DFT results

Compound & Space group & Case & Method & Result \\
\hline
Co$_{4}$Pt$_{5}$Zn & P4/mmm, No. 123 & - & PBEsol & lattice parameter a 2.690 Å; lattice constant c 18.19 Å \\
A15 V3Pt & Pm-3n & Nb substituting for V, 1 in 24 & r²SCAN & ΔE$_{sub}$ 0.30 eV \\
BaSrZr$_{2}$As$_{4}$O$_{16}$ & C2/m, No. 12 & - & r²SCAN & cell volume per atom 15.5 A^3/atom \\
TaNbC$_{2}$ & P-1, No. 2 & neutral C vacancy defect (site 1 of 5), 32-atom supercell, referenced to the pure elements & PET-OMat-S (machine-learned potential) & formation energy E$_{f}$ 0.10 eV \\
SrPdF$_{6}$ & R-3m, No. 166 & - & SevenNet-l3i5 (machine-learned potential) & cell volume per atom 13.9 A^3/atom \\
Pu$_{2}$TaRh$_{9}$ & P-3m1, No. 164 & - & LDA & E$_{form}$ -0.36 eV/atom \\
MgCu$_{2}$Se$_{2}$ & R-3m, No. 166 & (11-20)-oriented surface, 3.9-Å-thick slab & r²SCAN+D3(BJ)-ATM & calculated band gap E$_{g}$ 1.80 eV \\
V$_{3}$Cu & Cmmm, No. 65 & (0 1 0)-oriented surface, 5.8-Å-thick slab & r²SCAN & surface energy 2.50 J m-2 \\